compound, space group, theory, directional harmonic mean hole mass ⟨1/m_h*⟩⁻¹ [mₑ]
Ga3PAs2, I-4m2, PW91, 0.089